Computed values

Task: estimate the r²SCAN result for parkerite (Ni3Bi2S2).
Answer: net spin moment 0.00 μB per atom